DFT results

Within PET-OMat-S (machine-learned potential), orthorhombic Li2AgSb [Cmcm] is found to have a frequency of the lowest Γ-point optical mode (negative values denote imaginary frequencies) of 27.93 cm^-1. Within MACE-MPA-0+D3(BJ) (machine-learned potential), monoclinic ordered Sn0.75Ge0.25Se2 [P2/m] is found to have a frequency of the lowest Γ-point optical mode (negative values denote imaginary frequencies) of 28.21 cm^-1. Pb4SSe2Te [C2/m] was studied in DFT-PBEsol, where its frequency of the lowest Γ-point optical mode (negative values denote imaginary frequencies) equals 30.66 cm^-1. ZrMoCN [P3m1] was studied in DFT (LDA), where its frequency of the lowest Γ-point optical mode (negative values denote imaginary frequencies) equals 160.6 cm^-1. Within EAM (force field), CoAg [P63/mmc] is found to have a frequency of the lowest Γ-point optical mode (negative values denote imaginary frequencies) of 61.13 cm^-1. trigonal Fe3Co2Ni [P-3m1] was studied in SevenNet-l3i5 (machine-learned potential), where its frequency of the lowest Γ-point optical mode (negative values denote imaginary frequencies) equals -102.9 cm^-1. Within DFT-PBEsol, tetragonal CsTlClI [P4mm] is found to have a frequency of the lowest Γ-point optical mode (negative values denote imaginary frequencies) of 20.74 cm^-1, an orientationally averaged electronic relative permittivity ε_r,∞ of 3.844 and a n_avg (long-wavelength limit, mean over directions) of 1.961. Within DFT-PBEsol, TaMoN2 [P-3m1] is found to have a frequency of the lowest Γ-point optical mode (negative values denote imaginary frequencies) of 171.4 cm^-1. Within MACE-MPA-0 (machine-learned potential), NbWC [P3m1] is found to have a frequency of the lowest Γ-point optical mode (negative values denote imaginary frequencies) of 101.0 cm^-1. Within SevenNet-0 (machine-learned potential), tetragonal BeFeNi2 [P4/mmm] is found to have a frequency of the lowest Γ-point optical mode (negative values denote imaginary frequencies) of 109.2 cm^-1. orthorhombic PdAuSn8 [C222] was studied in PET-OMAD-S (machine-learned potential), where its frequency of the lowest Γ-point optical mode (negative values denote imaginary frequencies) equals 37.39 cm^-1. Within MACE-MPA-0 (machine-learned potential), hexagonal TiNbAlC [P-6m2] is found to have a frequency of the lowest Γ-point optical mode (negative values denote imaginary frequencies) of 78.70 cm^-1. hexagonal La2SSe2 [P-6m2] was studied in DFT-PBE, where its frequency of the lowest Γ-point optical mode (negative values denote imaginary frequencies) equals -54.76 cm^-1 and its orientationally averaged electronic relative permittivity ε_r,∞ equals 5.929. Within PET-OMat-S (machine-learned potential), orthorhombic HfZrTiN3 [Imm2] is found to have a frequency of the lowest Γ-point optical mode (negative values denote imaginary frequencies) of 137.1 cm^-1. Within SevenNet-0 (machine-learned potential), tetragonal IrPd2NiGe2 [P-4m2] is found to have a frequency of the lowest Γ-point optical mode (negative values denote imaginary frequencies) of 41.22 cm^-1. TaNbN2 [P-6m2] was studied in DFT-PBE, where its frequency of the lowest Γ-point optical mode (negative values denote imaginary frequencies) equals 144.1 cm^-1. Within SevenNet-0 (machine-learned potential), trigonal TiWN [P3m1] is found to have a frequency of the lowest Γ-point optical mode (negative values denote imaginary frequencies) of 167.1 cm^-1. monoclinic ScAl2In3N6 [C2/m] was studied in DFT-PBEsol, where its frequency of the lowest Γ-point optical mode (negative values denote imaginary frequencies) equals 132.9 cm^-1 and its orientationally averaged electronic relative permittivity ε_r,∞ equals 8.071. Within PET-OMat-S (machine-learned potential), RuCoNiAl [F-43m] is found to have a frequency of the lowest Γ-point optical mode (negative values denote imaginary frequencies) of 187.3 cm^-1. Within MACE-MPA-0+D3(BJ) (machine-learned potential), Sn4Se5S3 [Cm] is found to have a frequency of the lowest Γ-point optical mode (negative values denote imaginary frequencies) of 54.38 cm^-1. orthorhombic ZrMoIr2Si2 [Pmc2_1] was studied in DFT-PBEsol, where its frequency of the lowest Γ-point optical mode (negative values denote imaginary frequencies) equals 88.62 cm^-1. Within DFT-PBE, orthorhombic In4GaP2As3 [Imm2] is found to have a frequency of the lowest Γ-point optical mode (negative values denote imaginary frequencies) of 45.55 cm^-1. Within PET-OMat-S (machine-learned potential), ZrPtSi2 [Pmn21] is found to have a frequency of the lowest Γ-point optical mode (negative values denote imaginary frequencies) of 84.86 cm^-1. Ba2SrSi6 [C2/m] was studied in MACE-MPA-0 (machine-learned potential), where its frequency of the lowest Γ-point optical mode (negative values denote imaginary frequencies) equals 68.84 cm^-1.